Simulation summary

Crystal & Symmetry & System & Functional & Result \\
\hline
HfZr3O8 & P-4m2 & +1.6% biaxial strain in the (001) plane, other dimensions held & PET-OMAD-S (machine-learned potential) & energy relative to the unstrained structure 9.874 meV/atom; avg. in-plane stress (+ = tension) 8.707 GPa \\
MgHgS2 & P-4m2 & -3.6% biaxial strain in the (001) plane & PET-MAD-S 1.6 (machine-learned potential) & energy relative to the unstrained structure 9.137 meV/atom; avg. in-plane stress (+ = tension) -1.755 GPa \\
Cd₂SSe & P-4m2, tetragonal & (001) plane strained biaxially by +3% & vdW-DF-cx & energy relative to the unstrained structure 5.749 meV/atom; avg. in-plane stress (+ = tension) 1.107 GPa \\
Ru₃Ir₂Co & P-3m1, trigonal & -0.75% strain applied along the [0001] axis & PET-OMat-S (machine-learned potential) & energy relative to the unstrained structure 1.268 meV/atom; σ_uniaxial (tensile > 0) -4.018 GPa \\